Simulation summary

HZO in Pc, defect pair of a Sc dopant on a Hf site and an Y dopant on a Zr site, ordered alloy phase | PBE0 | binding energy E$_b$ (isolated defects minus complex) for Sc$_{\mathrm{Hf}}^{0}$ + Y$_{\mathrm{Zr}}^{0}$ → (Sc$_{\mathrm{Hf}}$–Y$_{\mathrm{Zr}}$)$^{0}$: 0.70 eV | binding energy E$_b$ (isolated defects minus complex) for Sc$_{\mathrm{Hf}}^{-}$ + Y$_{\mathrm{Zr}}^{-}$ → (Sc$_{\mathrm{Hf}}$–Y$_{\mathrm{Zr}}$)$^{2-}$: -0.12 eV
diamond-cubic Ge in Fd-3m, B on Ge's site next to Sn on Ge's site | HSE06 | binding energy E$_b$ (isolated defects minus complex) for B$_{\mathrm{Ge}}^{-}$ + Sn$_{\mathrm{Ge}}^{0}$ → (B$_{\mathrm{Ge}}$–Sn$_{\mathrm{Ge}}$)$^{-}$: 0.14 eV